Simulation summary

r²SCAN predicts that glassy HfMgSiON (24.1 at.% Hf, 8.4 at.% Mg, 5.7 at.% Si, 48.7 at.% O and 13 at.% N) (remark: a learned potential made the glass) has an ε$_s$ of 16.3.